DFT results

SiI3N(CH3)2* → SiI2N(CH3)2* + I* on the Si-terminated (10-11) surface of hexagonal MoSi2 was studied in rev-vdW-DF2 (remark: the surface itself rearranges), where its stretched Si-I bond length in the TS geometry (bond breaking) equals 2.87 Å, its ν‡ (magnitude of the imaginary frequency, fixed slab) equals 28 cm-1, its q_Bader(ads) at the TS equals -0.18 e and its zero-point energy correction to the forward activation energy equals -0.03 eV.
the elementary step SiBr3I* + * → SiBr3* + I* on C54-TiSi2(111) with Si termination was studied in rev-vdW-DF2, where its stretched Si-I bond length in the TS geometry (bond breaking) equals 2.72 Å, its ν‡ (magnitude of the imaginary frequency, fixed slab) equals 51 cm-1, its q_Bader(ads) at the TS equals -0.30 e and its zero-point energy correction to the forward activation energy equals -0.02 eV.
SiH2I* → SiH2* + I* on the Si-terminated Mo3Si(110) surface was studied in rev-vdW-DF2, where its stretched Si-I bond length in the TS geometry (bond breaking) equals 3.28 Å, its ν‡ (magnitude of the imaginary frequency, fixed slab) equals 91 cm-1, its q_Bader(ads) at the TS equals -0.31 e and its zero-point energy correction to the forward activation energy equals -0.02 eV.